DFT results

| Compound | Case | Functional | Remark | Isotropic component of the ¹⁷⁷Hf hyperfine tensor [MHz] | ¹⁷⁷Hf dipolar HFC A<sub>dip</sub> (A∥ = A<sub>iso</sub> + 2A_dip) [MHz] |
|---|---|---|---|---|---|
| ferroelectric orthorhombic HfO<sub>2</sub> | nearest-neighbor Mg<sub>Hf</sub>–Sc<sub>Hf</sub> pair, charge 0, spin 1/2, about C1 symmetry, nucleus: Hf with 7 O at 2.03 to 2.26 Å, 4.61 Å from the atom with the most spin | PBEsol on HSE06 geometries | a lower, rearranged state exists; the electron may be partly the host's own; the isotropic part lacks core polarization | 2.80 | 1.70 |